According to derived from a search for surface states (r2SCAN), sinhalite (MgAlBO4) (remark: may differ on a face or cut of like energy) has a bulk bandgap retention at the surface with a semilocal functional of 61 %.
According to derived from a search for surface states (r2SCAN), tetragonal tricalcium aluminate (#139) (remark: may differ on a face or cut of like energy) has a bulk bandgap retention at the surface with a semilocal functional of 99 %.
At the derived from a search for surface states (r2SCAN+rVV10) level, tetragonal Cd3BeS4 (#121) (remark: may differ on a face or cut of like energy) shows a bulk bandgap retention at the surface with a semilocal functional of 100 %.
At the derived from a search for surface states (r2SCAN+rVV10) level, Al2SbAs (P-4m2) (remark: may differ on a face or cut of like energy) shows a bulk bandgap retention at the surface with a semilocal functional of 91 %.
According to derived from a search for surface states (r2SCAN), monoclinic In7GaO12 (#15) (remark: may differ on a face or cut of like energy) has a bulk bandgap retention at the surface with a semilocal functional of 81 %.
According to derived from a search for surface states (r2SCAN), orthorhombic Mg2SnGeN4 (#31) has a bulk bandgap retention at the surface with a semilocal functional of 92 %.
According to derived from a search for surface states (r2SCAN+rVV10), YCu3Te3 (R-3) (remark: may differ on a face or cut of like energy) has a bulk bandgap retention at the surface with a semilocal functional of 76 %.
At the derived from a search for surface states (r2SCAN) level, cubic Bi12SnO20 (#197) (remark: may differ on a face or cut of like energy) shows a bulk bandgap retention at the surface with a semilocal functional of 93 %.
According to derived from a search for surface states (r2SCAN), Zn2GeSiN4 (P21) has a bulk bandgap retention at the surface with a semilocal functional of 82 %.
At the derived from a search for surface states (r2SCAN+rVV10) level, wurtzite-stannite Cu2HgSiS4 (remark: may differ on a face or cut of like energy) shows a bulk bandgap retention at the surface with a semilocal functional of 100 %.
At the derived from a search for surface states (r2SCAN) level, Ca2Ta2O7 (Fd-3m) (remark: a learned potential puts a cut that couldn't be used 0.16 J/m² lower) shows a bulk bandgap retention at the surface with a semilocal functional of 81 %.
At the derived from a search for surface states (r2SCAN) level, Ga7AlAs8 (F-43m) shows a bulk bandgap retention at the surface with a semilocal functional of 100 %.